bare (-111) surface of monoclinic ZrO2, surface Zr atom (bonded to 6 O, and to O of the adsorbate; 1.3 Å below the adsorbate-free surface's top heavy atom) beside intact adsorbed iPrOH, at a coverage of 0.75/nm² by r²SCAN ΔSCF on r²SCAN+rVV10 geometries (remark: its lab check passed, but had no case like this; its calibration, in a metal, may not carry over; less sure for a transition metal in a compound) => core-level Zr 3d5/2 binding energy (from the vacuum level of the adsorbate-free surface, calibrated to one measured line) 186.77 eV